First-principles data

calcium palladium copper phosphide Ca2PdCuP2 in P-6m2, hexagonal, neutral O interstitial, pure-element reservoirs, 24-atom supercell
functional: DFT-PBEsol
formation energy: -2.77 eV

Sc3ZrGa12 in P4/mmm, neutral Ga vacancy (site 2 of 5), 32-atom cell, from the pure elements
functional: DFT-r2SCAN
remark: doubtful
formation energy: 0.57 eV

magnesium yttrium tin nitride Mg2YSnN in P4/mmm, tetragonal, neutral Y vacancy, pure-element reservoirs, 30-atom supercell
functional: PET-OMat-S (machine-learned potential)
formation energy: 3.85 eV

Co3Cu2 in Cm, neutral Co vacancy (site 6 of 6), 30-atom cell, Cu-rich
functional: r2SCAN+rVV10
remark: doubtful: it includes the strain energy of another functional's geometry
formation energy: 1.64 eV

calcium rhodium tin antimonide Ca2Rh4Sn3Sb in P-4m2, tetragonal, neutral Rh vacancy (site 3 of 3), pure-element reservoirs, 30-atom supercell
functional: DFT-r2SCAN
formation energy: 1.05 eV

ordered Ta0.5Nb0.5O2 in I41, tetragonal, neutral O vacancy (site 2 of 4), pure-element reservoirs, 24-atom supercell
functional: DFT-PBEsol
formation energy: 5.56 eV

Nb2Ti2CN3 in P4/mmm, tetragonal, neutral C-on-N antisite (next to 2 Nb and 4 Ti), pure-element reservoirs, 32-atom supercell
functional: DFT-r2SCAN
formation energy: 1.15 eV

Hf-Cu-Ga compound Hf6CuGa2 in P-62m, hexagonal, neutral Ga vacancy, pure-element reservoirs, 27-atom supercell
functional: optB86b-vdW
remark: doubtful: it includes the strain energy of another functional's geometry
formation energy: 3.18 eV

BaZnCl4 in Pbcn, neutral Ba vacancy, 24-atom cell, from the pure elements
functional: SOGGA
remark: doubtful: it includes the strain energy of another functional's geometry
formation energy: 10.10 eV

Ce2NiGa10 in I4/mmm, neutral Ga interstitial, 26-atom cell, from the pure elements
functional: DFT-r2SCAN
remark: doubtful: the cells may be in different spin or electronic states, so their differences needn't come from the stated change
formation energy: 1.82 eV

Ba-Mg-Zn compound Ba3Mg2Zn in P4/mmm, tetragonal, neutral interstitial Zn, pure-element reservoirs, 24-atom supercell
functional: mBEEF
remark: doubtful: it includes the strain energy of another functional's geometry
formation energy: 0.25 eV

rubidium silver bromide RbAgBr3 in I4/m, tetragonal, neutral O interstitial, pure-element reservoirs, 30-atom supercell
functional: DFT-PBEsol
formation energy: 0.71 eV

AgCsSiAs2 in C2/m, monoclinic, neutral Ag vacancy, pure-element reservoirs, 30-atom supercell
functional: DFT (LDA)
remark: doubtful: it includes the strain energy of another functional's geometry
formation energy: 0.89 eV

Sr-Cu-Al compound SrCu2Al3 in Cmcm, orthorhombic, neutral B interstitial, pure-element reservoirs, 24-atom supercell
functional: DFT-r2SCAN
formation energy: 1.49 eV

ordered Sn0.0625Ge0.0625Si0.875 in P1, triclinic, neutral Si vacancy (site 11 of 14), pure-element reservoirs, 48-atom supercell
functional: AM05
remark: doubtful: it includes the strain energy of another functional's geometry
formation energy: 3.11 eV

cesium lithium gallium oxide Cs2Li3GaO4 in Ibam, orthorhombic, neutral Ga-on-Li antisite (site 1 of 2), pure-element reservoirs, 40-atom supercell
functional: optB88-vdW
remark: doubtful: it includes the strain energy of another functional's geometry
formation energy: 4.05 eV

lanthanum gold germanide LaAu2Ge2 in P4/nmm, tetragonal, neutral La-on-Au antisite (5-fold site), pure-element reservoirs, 30-atom supercell
functional: PET-OMAD-S (machine-learned potential)
formation energy: 1.17 eV

Nb-W compound NbW7 in R-3m, rhombohedral, neutral Nb vacancy, Nb-rich environment, 32 atoms per supercell
functional: r2SCAN+D3(BJ)+SOC
remark: doubtful: it includes the strain energy of another functional's geometry
formation energy: 4.45 eV

Ga6P3As2Sb in Pm, monoclinic, neutral Ga vacancy (site 3 of 6), pure-element reservoirs, 24-atom supercell
functional: DFT-r2SCAN
formation energy: 3.23 eV

chromium ruthenium iron germanide CrRuFeGe in R3m, rhombohedral, neutral Ru-on-Cr antisite, pure-element reservoirs, 32-atom supercell
functional: DFT-r2SCAN
remark: doubtful
formation energy: 1.06 eV

BaAl2S4 (barium thioaluminate) in P4/nbm, tetragonal, neutral S vacancy, pure-element reservoirs, 28-atom supercell
functional: DFT-HSE06
formation energy: 3.83 eV

ordered Hf0.5Ti0.5Se2 in Imma, orthorhombic, neutral Ti-on-Hf antisite, pure-element reservoirs, 24-atom supercell
functional: DFT-PBEsol
formation energy: 0.59 eV

Ag-Cu compound Ag4Cu in C2/m, monoclinic, neutral N interstitial, Cu-rich environment, 30 atoms per supercell
functional: DFT-PBEsol
remark: doubtful: it relaxed to a cell whose proportions differ from the given one's by over 8%
formation energy: 2.34 eV

SnGe10Si in P3m1, trigonal, neutral Ge-on-Sn antisite, pure-element reservoirs, 48-atom supercell
functional: BEEF-vdW
remark: doubtful: it includes the strain energy of another functional's geometry
formation energy: -0.53 eV